Computed values

rev-vdW-DF2//r²SCAN+rVV10 run on Ge(100)-p(2×2) + 3.1 I/nm², adsorbed on the bare buckled-dimer surface, reaction 1/2 I2(g) → I(surface), 1.28 nm² cell (remark: r2SCAN+rVV10 missed its lab check on metals) finished: coverage-averaged reaction energy, 0 → this coverage = -1.47 eV, avg. reaction energy, initial coverage 1.6 nm⁻², final coverage as stated = -1.46 eV
RPBE//r²SCAN+rVV10 run on initially clean NiSi(010) (Pnma setting, b the shortest axis) after adsorption of 10.6 O/nm², reaction H2O(g) → O(surface) + H2(g), 1.13 nm² cell (remark: not checked against measurements; a rebuilt layer, which a real surface needn't reach; the starting surface has a lower form) finished: coverage-averaged reaction energy, 0 → this coverage = -1.10 eV
rev-vdW-DF2//r²SCAN+rVV10 run on hydroxylated rutile SnO2(110) with 4.7 terminal and 4.7 bridging OH per nm², after replacement of 7.0 OH per nm² by Br, reaction OH(surface) + 1/2 Br2(g) → Br(surface) + 1/2 O2(g) + 1/2 H2(g), 1.29 nm² cell (remark: not checked against measurements; sensitive to the slab's thickness) finished: coverage-averaged reaction energy, 0 → this coverage = 1.84 eV
HSE06//r²SCAN+rVV10 run on reconstructed, F-bearing fluorinated monoclinic ZrO2(-111) after substitution of F for O (3.0 O sites per nm², 2 F per site), reaction O(surface) + 2 HF(g) → 2 F(surface) + H2O(g), 1.33 nm² cell (remark: not checked against measurements; a rebuilt layer, which a real surface needn't reach) finished: avg. reaction energy, initial coverage 2.3 nm⁻², final coverage as stated = -0.85 eV
r²SCAN+rVV10 run on initially bare cubic TaN(100), after adsorbing 2.6 F per nm², reaction 1/2 F2(g) → F(surface), 0.77 nm² cell (remark: not checked against measurements; the starting surface has a lower form) finished: avg. reaction energy, initial coverage 1.3 nm⁻², final coverage as stated = -4.88 eV
rev-vdW-DF2//r²SCAN+rVV10 run on initially bare Co(0001), after adsorbing 4.8 Cl per nm², reaction 1/2 Cl2(g) → Cl(surface), 0.63 nm² cell (remark: r2SCAN+rVV10 missed its lab check) finished: coverage-averaged reaction energy, 0 → this coverage = -2.35 eV, avg. reaction energy, initial coverage 1.6 nm⁻², final coverage as stated = -2.35 eV
rev-vdW-DF2//r²SCAN+rVV10 run on α-Al2O3(0001) (initially bare) after replacement of 5.1 O/nm² with 2 Cl per O, reaction O(surface) + 2 HCl(g) → 2 Cl(surface) + H2O(g), 1.37 nm² cell (remark: not checked against measurements; a rebuilt layer, which a real surface needn't reach) finished: avg. reaction energy, initial coverage 2.9 nm⁻², final coverage as stated = 0.19 eV
rev-vdW-DF2//r²SCAN+rVV10 run on Ru(10-10) + 17.4 F/nm² (adsorbed on the bare surface), reaction F(g) → F(surface), 0.92 nm² cell (remark: r2SCAN+rVV10 missed its lab check; a rebuilt layer, which a real surface needn't reach; its electronic state is in doubt; r2SCAN+rVV10's magnetism here may be an artefact) finished: coverage-averaged reaction energy, 0 → this coverage = -3.93 eV
r²SCAN+rVV10 run on Rh(111) + 4.0 F/nm² (adsorbed on the bare surface), reaction HF(g) → F(surface) + 1/2 H2(g), 0.75 nm² cell (remark: this method missed its lab check; r2SCAN+rVV10's magnetism here may be an artefact) finished: coverage-averaged reaction energy, 0 → this coverage = -0.07 eV
rev-vdW-DF2//r²SCAN+rVV10 run on initially bare tetragonal SrTiO3(001), TiO2-ended, after adsorbing 14.9 HCl per nm², reaction HCl(g) → HCl(surface, split or whole), 1.21 nm² cell (remark: not checked against measurements; a rebuilt layer, which a real surface needn't reach) finished: coverage-averaged reaction energy, 0 → this coverage = -0.92 eV, avg. reaction energy, initial coverage 9.9 nm⁻², final coverage as stated = -0.51 eV
RPBE//r²SCAN+rVV10 run on initially clean ZrN(100) after adsorption of 9.5 F atoms per nm², reaction F(g) → F(surface), 0.84 nm² cell (remark: not checked against measurements; a rebuilt layer, which a real surface needn't reach; its electronic state is in doubt) finished: coverage-averaged reaction energy, 0 → this coverage = -5.37 eV
rev-vdW-DF2//r²SCAN+rVV10 run on Ag(100) + 6.0 F/nm² (adsorbed on the bare surface), reaction 1/2 F2(g) → F(surface), 1.33 nm² cell (remark: r2SCAN+rVV10 missed its lab check) finished: coverage-averaged reaction energy, 0 → this coverage = -2.60 eV, avg. reaction energy, initial coverage 3.0 nm⁻², final coverage as stated = -2.54 eV
r²SCAN+rVV10 run on initially bare 4H-SiC(11-20), after adsorbing 7.5 S per nm², reaction S(g) → S(surface), 1.07 nm² cell (remark: this method missed its lab check on metals) finished: coverage-averaged reaction energy, 0 → this coverage = -4.61 eV
rev-vdW-DF2//r²SCAN+rVV10 run on bixbyite-type Y2O3(111) prehydroxylated with 3.1 OH/nm² in bridge sites, after uptake of 0.5 HCl/nm², reaction HCl(g) → HCl(surface, split or whole), 1.94 nm² cell (remark: not checked against measurements) finished: coverage-averaged reaction energy, 0 → this coverage = -2.66 eV
r²SCAN+rVV10 run on Si(111), with one F on each top Si atom, after adsorbing 6.9 F per nm², reaction 1/2 F2(g) → F(surface), 1.15 nm² cell (remark: this method missed its lab check on metals; a rebuilt layer, which a real surface needn't reach) finished: coverage-averaged reaction energy, 0 → this coverage = -3.96 eV, avg. reaction energy, initial coverage 5.2 nm⁻², final coverage as stated = -4.07 eV
r²SCAN+rVV10 run on initially bare Nb(110), after adsorbing 6.5 S per nm², reaction S(g) → S(surface), 0.92 nm² cell (remark: this method missed its lab check) finished: coverage-averaged reaction energy, 0 → this coverage = -6.54 eV